DFT results

| Crystal | Symmetry | Theory | D_calc [g/cc] | Cohesive energy of the solid [eV atom⁻¹] |
|---|---|---|---|---|
| Cd2OCl2 | #70 | r2SCAN+rVV10 | 5.04 | 2.94 |